formula  space group  system  lab value  functional  remark  result
tetragonal La1 O6 Ti2  I-42m  strontium-for-lanthanum substitution, 1 in 4  -  vdW-DF-C09  doubtful: it includes the strain energy of another functional's geometry  ΔE_sub 2.71 eV
chalcopyrite zinc silicon nitride  -  -  ZnSiN2 (Pna21): refractive index = 2.18 (film, at 676.4 nm, in the basal plane, TM guided mode, assumed to be n_y)  G0W0+BSE  -  refractive index at λ = 589 nm from the Bethe–Salpeter equation 2.318
Ti2V2C3  C2/m  (010) surface, 7.5 Å film  -  GGA-PBEsol  -  theoretical E_gap 0.00 eV
tetragonal Cu2 S1 Te1  P4mm  -  -  rev-vdW-DF2  -  theoretical E_gap 0.00 eV